the aqueous conversion of [Al(C2O4)(OH)(H2O)3] (octahedral, singlet, ligand bound by 2 carboxyl O) to [Al(C2O4)(OH)(H2O)2] (trigonal bipyramidal, singlet, ligand bound by 2 carboxyl O), balanced by liquid water; ligand, in any protonation state: oxalate by PBE0-D3(BJ)/SMD//B3LYP-D4 with no outer waters (remark: not checked against measurements) → standard Gibbs energy change (ΔG°, 25 °C) 6.8 kJ/mol
the aqueous conversion of [Sn(HO2)(OH)4(H2O)]⁻ (octahedral, singlet, ligand bound by 1 O, protonated at O) to [Sn(H2O2)(OH)5]⁻ (octahedral, singlet, ligand bound by 1 OH, protonated at O and coordinated O), balanced by liquid water; ligand, in any protonation state: peroxide by ωB97M-V/SMD//B3LYP-D4 with 12 explicit outer waters and a learned potential's vibrations (remark: not checked against measurements; unsure by about 10 kJ/mol) → standard Gibbs energy change (ΔG°, 25 °C) 9.0 kJ/mol
the aqueous conversion of [Bi(C2H3N3)(OH)(H2O)6]²⁺ (dodecahedral, singlet, ligand bound by 1 ring N, protonated at ring N) to [Bi(C2H3N3)(OH)(H2O)3]²⁺ (square pyramidal, singlet, ligand bound by 1 ring N, protonated at ring N), balanced by liquid water; ligand, in any protonation state: 1,2,4-triazole by ωB97M-V/SMD//B3LYP-D4 with 12 explicit outer waters and a learned potential's vibrations (remark: not checked against measurements; unsure by about 10 kJ/mol) → standard Gibbs energy change (ΔG°, 25 °C) 18.0 kJ/mol
the aqueous conversion of [Ta(NO3)(OH)4(H2O)] (distorted octahedral, singlet, ligand bound by 1 O) to [Ta(NO3)(OH)4] (octahedral, singlet, ligand bound by 2 O), balanced by liquid water; ligand, in any protonation state: nitrate by PBE0-D3(BJ)/SMD//B3LYP-D4 with no outer waters (remark: not checked against measurements) → standard Gibbs energy change (ΔG°, 25 °C) 8.1 kJ/mol
aqueous conversion of [Ni(H3SiO4)(OH)(H2O)4] (octahedral, triplet, ligand bound by 1 O, protonated at O ×3) to [Ni(H3SiO4)(OH)(H2O)3] (square pyramidal, triplet, ligand bound by 1 O, protonated at O ×3), balanced by liquid water; ligand, in any protonation state: silicate by r²SCAN-D4/SMD//B3LYP-D4 with no outer waters (remark: not checked against measurements) → standard Gibbs energy change (ΔG°, 25 °C) 23.3 kJ/mol
aqueous conversion of [Zn(CH4N2S)(H2O)5]²⁺ (octahedral, singlet, ligand bound by 1 S) to [Zn(CH4N2S)(H2O)4]²⁺ (trigonal bipyramidal, singlet, ligand bound by 1 S), balanced by liquid water; ligand, in any protonation state: thiourea by PBE0-D3(BJ)/SMD//B3LYP-D4 with no outer waters (remark: not checked against measurements) → standard Gibbs energy change (ΔG°, 25 °C) -1.7 kJ/mol
aqueous conversion of [Cu(C2H3N3)(H2O)5]²⁺ (octahedral, doublet, ligand bound by 1 ring N, protonated at ring N) to [Cu(C2H3N3)(H2O)4]²⁺ (square pyramidal, doublet, ligand bound by 1 ring N, protonated at ring N), balanced by liquid water; ligand, in any protonation state: 1,2,4-triazole by LC-ωPBE-D3(BJ)/SMD//B3LYP-D4 with no outer waters (remark: not checked against measurements) → standard Gibbs energy change (ΔG°, 25 °C) -0.1 kJ/mol
the aqueous conversion of [CoCl(H2O)5]⁺ (octahedral, quartet) to [CoCl(H2O)4]⁺ (trigonal bipyramidal, quartet), balanced by liquid water by LC-ωPBE-D3(BJ)/SMD//B3LYP-D4 with no outer waters (remark: not checked against measurements) → standard Gibbs energy change (ΔG°, 25 °C) 7.3 kJ/mol
aqueous conversion of [Cu(NH3)(H2O)4]²⁺ (square pyramidal, doublet) to [Cu(NH3)(H2O)3]²⁺ (square planar, doublet), atom balance closed with H2O(liq) by r²SCAN-D4/SMD//B3LYP-D4 with no outer waters (remark: not checked against measurements) → standard Gibbs energy change (ΔG°, 25 °C) 19.3 kJ/mol
aqueous conversion of [Zr(C2H3O2)(OH)(H2O)6]²⁺ (dodecahedral, singlet, ligand bound by 1 carboxyl O) to [Zr(C2H3O2)(OH)(H2O)5]²⁺ (dodecahedral, singlet, ligand bound by 2 carboxyl O), balanced by liquid water; ligand, in any protonation state: acetate by LC-ωPBE-D3(BJ)/SMD//B3LYP-D4 with no outer waters (remark: not checked against measurements) → standard Gibbs energy change (ΔG°, 25 °C) -22.6 kJ/mol
aqueous conversion of [NbO(HPO4)(OH)2(H2O)]⁻ (distorted octahedral, singlet, ligand bound by 2 phosphoryl O, protonated at phosphoryl O) to [NbO(H2PO4)(OH)3(H2O)]⁻ (octahedral, singlet, ligand bound by 1 phosphoryl O, protonated at phosphoryl O ×2), balanced by liquid water; ligand, in any protonation state: phosphate by PBE0-D3(BJ)/SMD//B3LYP-D4 with no outer waters (remark: not checked against measurements) → standard Gibbs energy change (ΔG°, 25 °C) 19.8 kJ/mol
the aqueous conversion of [LaCl(OH)(H2O)7]⁺ (capped square antiprismatic, singlet) to [LaCl(OH)(H2O)6]⁺ (dodecahedral, singlet), balanced by liquid water by ωB97M-V/SMD//B3LYP-D4 with no outer waters (remark: not checked against measurements) → standard Gibbs energy change (ΔG°, 25 °C) -8.7 kJ/mol